AgZn2 [Cmcm] | r²SCAN | wavelength at the reflectance minimum 600 nm | R at the reflectance dip 56 %
Y2SnGe2 [P4/mbm] | r²SCAN | bare conduction-electron plasma energy Ep 3.68 eV | lowest principal unscreened plasma frequency 3.52 eV | ħω of the lowest plasmon 14.96 eV | quasi-static Q_LSPR (−ε1/ε2) at 633 nm 0.37 | solar absorptivity of the opaque material 40 % | daylight transmission at 10 nm thickness 24 %